{"formula": "M-phase (P21/c) ZrO2 (110) film with 8 layers of metal ions and vacuum on both sides", "case": "with 3 × (O replaced by 2 F) on each face per 39 Å² cell", "xc": "LDA on r2SCAN+rVV10 geometries", "remark": "not checked against measurements", "surface energy per unit area (mean of both faces, relative to the crystal and free HF and H2O at 0 K) [J/m2]": -0.86, "excess energy over the bulk monoclinic (P21/c) polymorph and free HF and H2O molecules at 0 K [meV per cation]": -257.7, "reaction energy relative to the bare film per O replaced by 2 F, consuming HF and releasing H2O (negative if favorable) [eV]": -1.941, "absolute vacuum-level difference between the two surfaces [eV]": 0.00}
{"formula": "a free-standing (010) film of 8 cation layers cut from monoclinic (P21/c) HfO2", "case": "bare", "xc": "PBEsol on r2SCAN+rVV10 geometries", "remark": "not checked against measurements", "surface energy per unit area (mean of both faces) [J/m2]": 1.50, "energy with respect to the bulk monoclinic (P21/c) phase [meV per cation]": 307.8, "absolute vacuum-level difference between the two surfaces [eV]": 0.00}
{"formula": "substrate-free Hf0.5Zr0.5O2 film with a thickness of 8 cation layers, cut parallel to the (110) plane of the polar Pca21 crystal", "case": "polar axis c, Hf and Zr in alternate planes, with 3 HF taken up on each face per 37 Å² cell", "xc": "one-shot HSE06 on r2SCAN+rVV10 orbitals and geometries", "remark": "not checked against measurements", "surface energy per unit area (mean of both faces, relative to the crystal and free HF at 0 K) [J/m2]": -0.96, "energy measured from the monoclinic (P21/c) bulk and a reservoir of free HF at 0 K [meV per cation]": -210.3, "E(parent bulk) − E(monoclinic P21/c bulk) [meV per cation]": 66.7, "integral adsorption energy per HF, starting from the uncovered film (negative for exothermic uptake) [eV]": -1.958}